Calculated properties

r2SCAN ΔSCF run on zinc-blende CdTe (F-43m), vacancy of Cd next to a vacancy of Te, charge +2, atom: Te with 1 Te at 2.81 Å and 2 Cd at 2.86 to 2.91 Å, 2.2 Å from the defect (remark: such values missed their lab check, which had only other elements; less sure, as charge may have moved towards the hole) finished: core-level Te 3d binding-energy shift (relative to the perfect crystal) = 0.87 eV, final-state (screening) part of the Te 3d shift (relative to the perfect crystal) = -0.08 eV